{"formula": "Al1 At1 S1", "sg": "Pca2₁", "xc": "r²SCAN+rVV10", "first-neighbor distance r(Al–S) [Å]": 2.29, "first-neighbor distance r(Al–At) [Å]": 2.57}
{"formula": "N2 S1 Ti2", "sg": "P-3m1", "xc": "r2SCAN", "first-neighbor distance r(Ti–N) [Å]": 1.99, "first-neighbor distance r(Ti–S) [Å]": 2.69}
{"formula": "Ag2InAl", "sg": "P4/mmm", "xc": "r2SCAN", "first-neighbor distance r(Ag–Al) [Å]": 2.78, "shortest In–In distance [Å]": 2.97}
{"formula": "Ge4 In1 Pd2 Y4", "sg": "C2/m", "xc": "r2SCAN", "shortest Ge–Ge distance [Å]": 2.50, "first-neighbor distance r(Pd–Ge) [Å]": 2.55, "first-neighbor distance r(In–Ge) [Å]": 2.90, "first-neighbor distance r(Y–Ge) [Å]": 2.93}
{"formula": "S6 Sc1 Y5", "sg": "C2/m", "xc": "r2SCAN", "first-neighbor distance r(Sc–S) [Å]": 2.67, "first-neighbor distance r(Y–S) [Å]": 2.74}
{"formula": "C₁₀H₁₀FN₂O₂V", "sg": "C2/c", "xc": "r²SCAN+rVV10", "first-neighbor distance r(H–C) [Å]": 1.08, "first-neighbor distance r(N–C) [Å]": 1.34, "first-neighbor distance r(V–O) [Å]": 1.62, "first-neighbor distance r(V–F) [Å]": 1.83}
{"formula": "Mg6 Pt5", "sg": "Cmmm", "xc": "r2SCAN", "first-neighbor distance r(Mg–Pt) [Å]": 2.70}
{"formula": "Ac1 Ga1 O8 P2", "sg": "P-3", "xc": "r2SCAN", "first-neighbor distance r(P–O) [Å]": 1.53, "first-neighbor distance r(Ga–O) [Å]": 1.95, "first-neighbor distance r(Ac–O) [Å]": 2.77}
{"formula": "Ga2 Ge1 La6", "sg": "Immm", "xc": "r2SCAN", "shortest Ga–Ga distance [Å]": 2.56, "first-neighbor distance r(La–Ga) [Å]": 3.10, "first-neighbor distance r(La–Ge) [Å]": 3.20}
{"formula": "Ba3 Er1 Sb3", "sg": "C2/c", "xc": "r²SCAN+rVV10", "first-neighbor distance r(Er–Sb) [Å]": 3.03, "first-neighbor distance r(Ba–Sb) [Å]": 3.33}
{"formula": "Fe4Co", "sg": "I4/m", "xc": "r2SCAN", "first-neighbor distance r(Fe–Co) [Å]": 2.44}
{"formula": "Ga4 Pt1 Rh2 Ru1", "sg": "R-3m", "xc": "r2SCAN", "first-neighbor distance r(Ru–Ga) [Å]": 2.55, "first-neighbor distance r(Rh–Ga) [Å]": 2.57, "first-neighbor distance r(Pt–Ga) [Å]": 2.64}
{"formula": "Ni1 Ru1 V2", "sg": "P4/mmm", "xc": "r2SCAN", "first-neighbor distance r(V–Ni) [Å]": 2.58, "first-neighbor distance r(V–Ru) [Å]": 2.58}
{"formula": "Cr1 Mn5", "sg": "Cmmm", "xc": "r2SCAN", "shortest Mn–Mn distance [Å]": 2.65, "first-neighbor distance r(Cr–Mn) [Å]": 2.67}
{"formula": "Cu3MnO6", "sg": "P21/c", "xc": "r²SCAN+U", "first-neighbor distance r(Cu–O) [Å]": 1.82, "first-neighbor distance r(Mn–O) [Å]": 1.87}
{"formula": "C₁₈H₂₈Cl₂F₁₀P₂Pd", "sg": "P-1", "xc": "r²SCAN+rVV10", "first-neighbor distance r(C–H) [Å]": 1.09, "shortest C–C distance [Å]": 1.33, "first-neighbor distance r(C–F) [Å]": 1.33, "first-neighbor distance r(C–P) [Å]": 1.83, "first-neighbor distance r(Pd–Cl) [Å]": 2.32, "first-neighbor distance r(Pd–P) [Å]": 2.32}